Formula & Symmetry & System & Functional & Remark & Mean distance to the nearest neighbour [Å] \\
\hline
monoclinic Sn$_{2}$VS$_{6}$ & C2/m & two-dimensional (2D) nanosheet, number of layers: 2 & PBE+D3(BJ) & doubtful: the cells may differ in a second way, such as a distortion that only some of them made, so their differences needn't come from the stated change & 2.453 \\